Computed values

formula & symmetry & system & method & remark & E_f [eV atom⁻¹] & lab value \\
\hline
GeZr2O6 & I4/mmm & - & revPBE & doubtful: it includes the strain energy of another functional's geometry & -2.44 & - \\
ScIn2AlO6 & R3 & - & DFT-PBEsol & - & -2.44 & - \\
Hf6NbC4N3 & R3m & - & DFT-PBEsol & - & -1.30 & - \\
YCd2Ge2 & P-3m1 & - & DFT-r2SCAN & doubtful: it includes the strain energy of another functional's geometry & -0.37 & - \\
ScVSe2Te2 & P-6m2 & - & PBE+D3(BJ) & - & -0.69 & - \\
CsZn2Al2 & I4/mmm & - & DFT (LDA) & - & 0.20 & - \\
ordered Sn0.5Si0.5O2 & P2_1 & - & SevenNet-0 (machine-learned potential) & - & -2.09 & - \\
Mn3CoNi8 & Pmmm & - & DFT-PBEsol & - & -0.06 & - \\
LiNbO3 & Amm2 & - & AM05 & doubtful: it includes the strain energy of another functional's geometry & -2.46 & LiNbO3 (R3c): formation enthalpy = -1338 kJ/mol, or -2.774 eV/atom \\
PdAuAgIn & R-3m & - & DFT-r2SCAN & doubtful: it includes the strain energy of another functional's geometry & -0.24 & - \\
Ga2Al2N3As & P3m1 & - & DFT-PBE & - & -0.55 & - \\
La2YAlO6 & R-3 & - & DFT (LDA) & - & -3.76 & - \\
CaIn2C2 & P2/m & - & r2SCAN+rVV10 & - & 0.74 & - \\
TiNiGe2 & Pmn2_1 & - & DFT-PBE & - & -0.31 & - \\
NaCr4Co3O12 & Im-3 & - & PBE+U & - & -1.81 & - \\
ScTaInC & P-6m2 & P-6m2 order with 0% unlike pairs & DFT-PBE & - & -0.49 & - \\